DFT results

- (1 1 0)-oriented cubic FeNaCs₂F₆ surface in No. 225, film 6.1 angstroms in thickness: DFT-PBEsol surface energy γ 0.36 J m⁻²
- TiCrSb2 in P-3m1, (10-10) surface, 14.0 Å film: PW91 (remark: doubtful: it includes the strain energy of another functional's geometry) surface energy γ 1.03 J m⁻²
- (1 0 0)-oriented θ-aluminium oxide surface in No. 12, film 5.7 angstroms in thickness: SevenNet-l3i5 (machine-learned potential) surface energy γ 0.59 J m⁻²; vs experimental value: Al2O3 (phase not stated): mean surface energy = 0.905 J/m² (polycrystal)
- (1 0 0)-oriented tetragonal Zr₂N surface in No. 136, film 8.1 angstroms in thickness: DFT (LDA) (remark: doubtful: it includes the strain energy of another functional's geometry) surface energy γ 2.84 J m⁻²
- Ga3As2Sb in I-4m2, (100) surface, 6.3 Å film: BLYP (remark: doubtful: it includes the strain energy of another functional's geometry) surface energy γ 0.40 J m⁻²
- Ti2PdZn in P4mm, (110) surface, 4.5 Å film: DFT-PBE surface energy γ 1.54 J m⁻²
- (1 0 0)-oriented orthorhombic AgLi₂Sb surface in No. 63, film 4.0 angstroms in thickness: revPBE+D3(BJ) (remark: doubtful: it includes the strain energy of another functional's geometry) surface energy γ 0.84 J m⁻²
- (0 1 0)-oriented orthorhombic Ti₂N₂O surface in No. 36, film 6.1 angstroms in thickness: PBEsol+U (remark: doubtful: it includes the strain energy of another functional's geometry) surface energy γ 1.49 J m⁻²